Calculated properties

When a Cu-on-Si substitution (Cu_Si) in beta-SiC (3C polytype, charge -2, spin 1/2, about C1 symmetry, nucleus: Cu with 4 C at 2.01 to 2.04 Å, part of the defect and with the most spin) is calculated with r²SCAN on HSE06 geometries (remark: transition-metal guests' couplings missed their lab check; the orbital term is left out, and may be large), the dipolar ⁶³Cu hyperfine coupling A_dip (A∥ = A_iso + 2A_dip) is -77.5 MHz.
When the gas-phase ligand exchange Sb(N(CH3)2)3 + Zn(C2H5)2 → Sb(N(CH3)2)2(C2H5) + Zn(N(CH3)2)(C2H5) is calculated with transition-state theory with Eckart tunneling on r²SCAN-D4//ωB97X-D3(BJ) (remark: not checked against measurements), the log10 of the bimolecular rate constant in cm³/(molecule·s) at 100 °C (high-pressure limit) is -22.2, the log10 of the bimolecular rate constant in cm³/(molecule·s) at 200 °C (high-pressure limit) is -21.1, the log10 of the bimolecular rate constant in cm³/(molecule·s) at 300 °C (high-pressure limit) is -20.3 and the log10 of the bimolecular rate constant in cm³/(molecule·s) at 400 °C (high-pressure limit) is -19.8.
When gaseous SnH2 (name: tin dihydride) is calculated with binary-encounter-Bethe (BEB) theory on G0W0 levels//ωB97X-D3(BJ) (remark: not checked against measurements), the total electron-impact ionization cross section at 70 eV is 5.67 Å², the total electron-impact ionization cross section at 100 eV is 5.03 Å², the total electron-impact ionization cross section at 200 eV is 3.50 Å², the total electron-impact ionization cross section at 500 eV is 1.86 Å² and the total electron-impact ionization cross section at 1000 eV is 1.08 Å².
When C on N's site next to Sc on Al's site in wurtzite AlN [P63mc] (charge 0, spin 1/2, about C3v symmetry, nucleus: Al with 4 N at 1.90 to 1.91 Å, 2.84 Å from the atom with the most spin) is calculated with DD-PBE0 on HSE06 geometries, the ²⁷Al quadrupolar coupling constant is 2.77 MHz and the atomic spin population (Voronoi partitioning) is 0.002 electrons.
We ran LAK on r²SCAN geometries on a Zn atom (bonded to 4 O; 3.19 Å from the defect) at two interstitial H from a split H2 (charge 0; as one H on metal and a hydroxyl; the metals nearest to either H are Zn at 1.6 Å, Zn at 2.4 Å, Zn at 2.5 Å, In at 2.6 Å and In at 2.7 Å) in a-InZnO (In:Zn = 1:5) (remark: such values missed their lab check; a learned potential made the glass; includes a lasting rearrangement of the glass) and found that its nuclear quadrupole coupling constant C_Q of ⁶⁷Zn is -27.1 MHz.
We ran r²SCAN on Ga-site-doped GaN (P63mc, [Zr]/([Zr]+[Ga]) = 6.25%, N_Zr = 2.7×10²¹ cm⁻³) (neutral dopants on a regular lattice, r2SCAN cell of the dopant-free crystal, SOC off) (remark: not checked against measurements; dopant states pin the Fermi level, so the carrier count is an estimate) and found that its average position of the lowest minority-spin Zr d state in the conduction band above E_VBM is 4.25 eV, its bottom of the lowest minority-spin Zr d level in the conduction band, above the valence band edge is 4.07 eV, its top of the lowest minority-spin Zr d level in the conduction band above the valence band edge is 4.33 eV, its occupation of the lowest Zr d level in the conduction band in the minority-spin channel is 0.0 % and its share on Zr of the lowest minority-spin Zr d level in the conduction band is 65 %.
We ran RPBE on rescaled r²SCAN geometries on F_i migration in Mo2C [Pbcn, no. 60] (remark: not checked against measurements) and found that its activation energy for migration along [001] neglecting zero-point energy is 0.30 eV and its migration energy E_m along [001] including r2SCAN ZPE is 0.29 eV.
We ran r²SCAN+rVV10 on Cr/Al(111) surface alloy with 0.25 ML Cr in the top layer (remark: the added element's arrangement is assumed) and found that its vacuum work function is 4.2 eV.